DFT results

crystal & space group & method & remark & mixing energy relative to ZrMo$_{2}$O$_{8}$ and ZrW$_{2}$O$_{8}$ in the C2/c structure [meV atom⁻¹] \\
\hline
ZrMoWO$_{8}$ & Cc & MS0 & doubtful: it includes the strain energy of another functional's geometry & 0.347 \\